First-principles data

- AgSnSi<sub>2</sub>Te<sub>6</sub> (space group C2/c, No. 15): r2SCAN+rVV10 field gradient Vzz (Ag) -12.3 ×10²¹ V/m², field gradient's asymmetry (Ag) 0.16, field gradient Vzz (Sn) -2.52 ×10²¹ V/m², field gradient's asymmetry (Sn) 0.21, field gradient Vzz (Si) -0.32 ×10²¹ V/m², field gradient's asymmetry (Si) 0.84
- C<sub>17</sub>H<sub>11</sub>IN<sub>6</sub> (space group Cc, No. 9): r2SCAN+rVV10 field gradient Vzz (I) -3.67 ×10²¹ V/m², field gradient's asymmetry (I) 0.26, quadrupole coupling size (I) 61.1 MHz, highest NQR line (I) 18.1 MHz
- Sr<sub>3</sub>Al<sub>2</sub>O<sub>6</sub> (space group I4/mmm, No. 139): r2SCAN meta-GGA field gradient Vzz (Al) 0.62 ×10²¹ V/m², field gradient's asymmetry (Al) 0.00, quadrupole coupling size (Al) 2.21 MHz, highest NQR line (Al) 0.662 MHz
- Ta<sub>2</sub>V<sub>4</sub>C<sub>3</sub>P<sub>3</sub> (space group C2/c, No. 15): r2SCAN meta-GGA field gradient Vzz (Ta) -4.13 ×10²¹ V/m², field gradient's asymmetry (Ta) 0.26, quadrupole coupling size (Ta) 316 MHz, highest NQR line (Ta) 67.3 MHz
- La<sub>8</sub>CoAl<sub>2</sub> (space group C2/m, No. 12): r2SCAN meta-GGA field gradient Vzz (Co) 9.26 ×10²¹ V/m², field gradient's asymmetry (Co) 0.30, quadrupole coupling size (Co) 94.1 MHz, highest NQR line (Co) 20.0 MHz, field gradient Vzz (Al) -1.14 ×10²¹ V/m², field gradient's asymmetry (Al) 0.79
- K<sub>2</sub>AgVS<sub>4</sub> (space group Fddd, No. 70): r2SCAN+rVV10 field gradient Vzz (K) 0.83 ×10²¹ V/m², field gradient's asymmetry (K) 0.32, quadrupole coupling size (K) 1.20 MHz, highest NQR line (K) 0.612 MHz, field gradient Vzz (Ag) -5.62 ×10²¹ V/m², field gradient's asymmetry (Ag) 0.21
- BaRhSiN (space group P4/nmm, No. 129): r2SCAN meta-GGA field gradient Vzz (Ba) 2.21 ×10²¹ V/m², field gradient's asymmetry (Ba) 0.00, quadrupole coupling size (Ba) 12.6 MHz, highest NQR line (Ba) 6.29 MHz, field gradient Vzz (Rh) 9.64 ×10²¹ V/m², field gradient's asymmetry (Rh) 0.00
- Rb<sub>3</sub>KCu<sub>2</sub>F<sub>9</sub> (space group P-3m1, No. 164): r2SCAN meta-GGA field gradient Vzz (K) -2.55 ×10²¹ V/m², field gradient's asymmetry (K) 0.24, quadrupole coupling size (K) 3.72 MHz, highest NQR line (K) 1.88 MHz, field gradient Vzz (Cu) -13.5 ×10²¹ V/m², field gradient's asymmetry (Cu) 0.04
- Sc<sub>3</sub>InCN (space group P-3m1, No. 164): r2SCAN meta-GGA field gradient Vzz (In) -28.8 ×10²¹ V/m², field gradient's asymmetry (In) 0.00, quadrupole coupling size (In) 538 MHz, highest NQR line (In) 89.7 MHz, field gradient Vzz (C) -0.04 ×10²¹ V/m², field gradient's asymmetry (C) 0.00
- Cs<sub>2</sub>KCo(CN)<sub>6</sub> (space group P2<sub>1</sub>/c, No. 14): r2SCAN meta-GGA field gradient Vzz (Cs) -3.09 ×10²¹ V/m², field gradient's asymmetry (Cs) 0.62, quadrupole coupling size (Cs) 0.256 MHz, highest NQR line (Cs) 0.053 MHz, field gradient Vzz (K) 0.47 ×10²¹ V/m², field gradient's asymmetry (K) 0.96
- La4Ru2Ag (space group Cc): r2SCAN meta-GGA field gradient Vzz (Ag) 13.1 ×10²¹ V/m², field gradient's asymmetry (Ag) 0.75
- Sc<sub>3</sub>MoO<sub>7</sub> (space group C222<sub>1</sub>, No. 20): r2SCAN+U field gradient Vzz (Mo) -9.92 ×10²¹ V/m², field gradient's asymmetry (Mo) 0.63, quadrupole coupling size (Mo) 5.28 MHz, highest NQR line (Mo) 1.48 MHz